Crystal & Space group & Case & Method & Result \\
\hline
Sn₆Cu₃Ag₂Ni & #156 & - & PET-OMat-S (machine-learned potential) & energy of formation 0.0 eV per atom \\
ordered SnCdSe₁.₅Te₀.₅ & #12 & - & WC & volume 26 Å³ per atom \\
germanium carbide & #156 & - & GFN1-xTB (tight binding) & volume 12 Å³ per atom \\
AlPd₃ & #65 & - & HSE03 & density of states within about 0.2 eV of the Fermi level 0.335 states/eV per atom \\
CoRhMnSi & #216 & -3% biaxial strain in the (001) plane, other dimensions held & WC & net moment 1.2 μB per atom \\
In8As7Sb & P-4m2 & +1.2% biaxial strain in the (001) plane & HSE06 & calculated smallest direct gap 0.155 eV \\
NbScF₈ & #38 & - & DD-r²SCANH & calculated band gap 8.4 eV \\
In₂AgBa₂O₆ & #12 & - & SevenNet-l3i5 (machine-learned potential) & volume 21 Å³ per atom \\